First-principles data

formula; symmetry; case; theory; density of states within about 0.4 eV of the Fermi energy [states/eV per atom]
TiFe₃C; Pm3̄m, No. 221; titanium-site tungsten, 1/8 substitution; vdW-DF-cx; 0.639